HISS run on TaCo (space group Cmcm), (110) surface, 12.7 Å film finished: DOS near E_F (about ±0.2 eV) = 0.586 states/eV per atom
LDA run on Co (space group P6/mmm, No. 191) finished: DOS near E_F (about ±0.2 eV) = 0.822 states/eV per atom, average v_F = 3.191 10⁵ m/s, spin polarisation near the Fermi level = -39.95 %, maximum local spin moment = 1.615 μB, spin-orbit-induced magnetic anisotropy energy (positive for an easy axis) = -0.166 meV/atom, magnetocrystalline anisotropy energy per unit volume (positive values favor an easy axis) = -2.611 MJ/m³; vs experimental value: Co (P63/mmc): ordered moment 1.72 μB (for Co, 0 K, neutron diffraction); Co (hexagonal, P63/mmc): magnetic anisotropy constant 0.41 MJ/m³ (298 K, K1)
r2SCAN run on WSi2C3 (space group Imm2), (010) surface, 19.1 Å film finished: surface energy σ = 1.42 J/m^2
HSE06+D3 run on H₂LiN (space group C2/c, No. 15), sheet, 1L finished: ionization potential (IP) = 5.22 eV
HISS run on Ba2Fe2OSe2F2 (space group I4/mmm), (100) surface, 8.2 Å film finished: net magnetic moment μ = 0.86 μB per atom
r2SCAN+rVV10 run on Co₇Ni₂ (space group P3̄1m, No. 162), point defect Vac_Ni (q = 0), supercell of 27 atoms finished: DOS near E_F (about ±0.4 eV) = 0.906 states/eV per atom, spin polarisation near the Fermi level = -67.01 %, total spin moment per cell = 42.35 μB, maximum local spin moment = 2.068 μB
HSE12s run on Mo₂N₆TaW₃ (space group Cm, No. 8), point defect Ta_W (q = 0) (site 3 of 3), supercell of 36 atoms finished: DOS near E_F (about ±0.4 eV) = 0.394 states/eV per atom
vdW-DF-cx run on alpha-MoTe₂, point defect K_Mo, sublattice concentration 1/8 (remark: doubtful: it includes the strain energy of another functional's geometry) finished: substitutional energy = 3.14 eV
BEEF-vdW run on La₂Ni₃Si₄Zn (space group P4̄m2, No. 115), point defect Vac_Si (q = 0) (site 3 of 3), pure-element reservoirs, 30-atom supercell (remark: doubtful: it includes the strain energy of another functional's geometry) finished: E_form = 2.38 eV
PBEsol run on Ni3Sn-type InNi₃ finished: DOS near E_F (about ±0.4 eV) = 1.170 states/eV per atom, maximum local spin moment = 0.174 μB
HSE06 run on IrRhCoAl3 (space group P4mm), (110) surface, 4.2 Å film finished: spin polarisation near the Fermi level = -12.56 %, maximum local spin moment = 1.768 μB
PBEsol run on CaScTaIr2 (space group I-4m2) finished: elastic stiffness coefficient c33 = 212.7 GPa, elastic stiffness coefficient c44 = 33.89 GPa, Hill-averaged Poisson ratio = 0.377, longitudinal wave speed c_L in a polycrystal = 4.170 km s⁻¹, transverse elastic wave velocity in the polycrystal = 1.850 km s⁻¹, θ_D from the mean sound velocity = 227.1 K
OFR2 run on Ba₂Ga₃Sn (space group Pmm2, No. 25), point defect Vac_Ba (q = 0) (next to 10 Ga and 2 Sn), pure-element reservoirs, 24-atom supercell (remark: doubtful: it includes the strain energy of another functional's geometry) finished: E_form = 3.08 eV
rVV10 run on PSe₂Ti₂ (space group R3̄m, No. 166) finished: elastic stiffness coefficient c33 = 65.09 GPa, elastic stiffness coefficient c44 = 17.41 GPa, Hill-averaged Poisson ratio = 0.260
r2SCAN run on LaAuBi2 (space group P4/nmm), Ag substituting for Au, 1 in 8 finished: substitutional energy = 0.12 eV
r2SCAN run on OY₄ (space group Pm3̄m, No. 221), point defect Vac_O (q = 0), yttrium-rich, 35 atoms/cell finished: E_form = -0.23 eV
PET-OMat-S (machine-learned potential) run on Ge₂Ni₅Ru₂Si₂ (space group P3m1, No. 156), point defect Vac_Ni (q = 0) (next to 3 Ge, 5 Ni, 3 Ru and 3 Si), pure-element reservoirs, 33-atom supercell finished: E_form = 1.21 eV
PBEsol run on MnPd8 (space group I4/mmm), (100) surface, 8.2 Å film finished: WF = 4.82 eV
r2SCAN run on Ag2CdGeSe2Te2 (space group Fmm2) finished: volume per atom = 29.3 A^3/atom
r2SCAN+rVV10 run on Cl₄Fe (space group Cmmm, No. 65) finished: cell length a = 7.572 Å, b lattice parameter = 8.574 Å, cell parameter along the c axis = 3.470 Å
r2SCAN+D3(BJ) run on HfSe₈SnZr₂ (space group P3̄m1, No. 164), point defect Ga_Sn, sublattice concentration 1/4 (remark: doubtful: the moment doesn't fit the electron count, so bands are partly filled on this k-mesh) finished: total spin moment per cell = 0.790 μB, maximum local spin moment = 0.091 μB
HSE06 run on 1T-SnSe2 (space group P-3m1), Zn substituting for Sn, 1 in 9 (remark: doubtful: it includes the strain energy of another functional's geometry) finished: substitutional energy = 2.11 eV
PBEsol run on CoMn₂Ni₈Pt (space group P2/m, No. 10), point defect Bᵢ (q = 0), supercell of 24 atoms finished: largest atomic shift in the host crystal = 0.201 Å
vdW-DF3-opt1 run on Hf2Ru (space group P4/mmm) finished: DOS near E_F (about ±0.2 eV) = 0.724 states/eV per atom